Calculated properties

ScInGa2S6 [P-3m1, no. 164] by DFT (PBEsol) -> V/N 20.8 Å^3/atom